{"compound": "VCo5", "space_group": "C2/m", "method": "SevenNet-0 (machine-learned potential)", "VRH shear modulus G [GPa]": 63.30, "Hill Young's modulus EH [GPa]": 170.3, "highest Γ-point phonon frequency of the simulation cell [cm^-1]": 247.1, "νH": 0.346, "longitudinal acoustic velocity (polycrystalline average) [km s⁻¹]": 5.515, "transverse acoustic velocity vT in polycrystalline form [km s⁻¹]": 2.679}